Computed values

At the HSE06 + SOC level, the InAlN (In content 12.5%)/In₀.₁₈₇₅Al₀.₀₆₂₅Ga₀.₇₅N heterojunction (substrate: Al₀.₀₆₂₅Ga₀.₉₃₇₅N(0001)) shows a band offset CBM(In₀.₁₈₇₅Al₀.₀₆₂₅Ga₀.₇₅N) − CBM(In₀.₁₂₅Al₀.₈₇₅N) of -1.07 eV, a calculated band gap of In₀.₁₂₅Al₀.₈₇₅N of 4.35 eV and a calculated band gap of In₀.₁₈₇₅Al₀.₀₆₂₅Ga₀.₇₅N of 2.65 eV.